Calculated properties

* B2 CoGa (space group Pm-3m), Rh substituting for Ga, 1 in 16: MS-PBEl (remark: doubtful: it includes the strain energy of another functional's geometry) energy of substitution 1.40 eV
* monoclinic Ga5AlP4As2 (space group Pm), nitrogen at the phosphorus position (site 1 of 4), 1 of 8 replaced: LDA (remark: doubtful: it includes the strain energy of another functional's geometry) energy of substitution 0.75 eV
* In3Al5P6As2 (space group Pm), Hf substituting for In (site 2 of 3), 1 in 6: r2SCAN energy of substitution 0.42 eV
* geikielite (MgTiO3), ruthenium at the titanium position, 1 of 14 replaced: SevenNet-l3i5 (machine-learned potential) energy of substitution 7.24 eV
* Mg2Pt9Ag (space group P4/mmm), Li substituting for Mg, 1 in 4: SOGGA11 energy of substitution 0.56 eV
* orthorhombic Ti2Sn (space group Cmcm), indium at the tin position, 1 of 12 replaced: PBEsol energy of substitution 0.64 eV
* MgMnAu2 (space group P4/mmm), Re substituting for Mn, 1 in 8: r2SCAN (remark: doubtful) energy of substitution 3.12 eV
* Bi2CuO4 (space group I4/mmm), In substituting for Cu, 1 in 5: HSE06 (remark: doubtful: it includes the strain energy of another functional's geometry) energy of substitution -1.35 eV
* tetragonal Ba3Pd4Zn4 (space group I-42m), gold at the zinc position, 1 of 12 replaced: PBEsol energy of substitution -0.20 eV
* trigonal Cu2Al3 (space group P-3m1), tantalum at the aluminum position (6-fold site), 1 of 27 replaced: HSE06 (remark: doubtful: it includes the strain energy of another functional's geometry) energy of substitution 2.17 eV
* orthorhombic Al4CO4 (space group Cmc21), bromine at the carbon position, 1 of 6 replaced: r²SCAN+D4 energy of substitution 5.21 eV
* cubic LiNi2Si (space group Fm-3m), antimony at the silicon position, 1 of 8 replaced: r2SCAN energy of substitution 1.19 eV
* trigonal HfPdIn (space group P31m), mercury at the indium position, 1 of 9 replaced: rev-vdW-DF2 (remark: doubtful: it includes the strain energy of another functional's geometry) energy of substitution 0.33 eV
* orthorhombic K2CdO2 (space group Pbcn), cesium at the potassium position, 1 of 16 replaced: r2SCAN energy of substitution 0.29 eV
* rhombohedral CaBi2HfO6 (space group R3), mercury at the bismuth position (site 2 of 2), 1 of 6 replaced: r2SCAN energy of substitution 3.08 eV
* orthorhombic Mg2SiO4 (space group Cmc21), chromium at the magnesium position (4-fold site), 1 of 12 replaced: r2SCAN energy of substitution 2.65 eV
* orthorhombic YAlN2 (space group Pna21), lead at the yttrium position, 1 of 8 replaced: PET-OMat-S (machine-learned potential) energy of substitution 4.90 eV
* tetragonal MgCdZn6S8 (space group P-42m), indium at the zinc position (site 1 of 3), 1 of 12 replaced: r²SCAN+rVV10 energy of substitution 1.81 eV
* monoclinic ScIn4N5 (space group Cm), tin at the indium position (site 4 of 4), 1 of 12 replaced: LDA (remark: doubtful: it includes the strain energy of another functional's geometry) energy of substitution 0.18 eV
* tetragonal Fe5Ni4 (space group I4/mmm), manganese at the iron position (next to 4 Fe and 8 Ni), 1 of 15 replaced: PET-OMat-S (machine-learned potential) energy of substitution 0.19 eV
* Cu (space group Fm-3m), Sb substituting for Cu, 1 in 27: PET-MAD-S 1.6 (machine-learned potential) energy of substitution 0.81 eV
* trigonal KInBr3 (space group P-3), rubidium at the potassium position (9-fold site), 1 of 8 replaced: PBEsol energy of substitution -0.10 eV
* Cd3HgSe2Te2 (space group Cmm2), As substituting for Te, 1 in 8: mBEEF (remark: doubtful: it includes the strain energy of another functional's geometry) energy of substitution 1.45 eV
* alpha-SrSiO3 (space group C2/c), In substituting for Sr (site 2 of 2), 1 in 6: MACE-MPA-0+D3(BJ) (machine-learned potential) energy of substitution 5.53 eV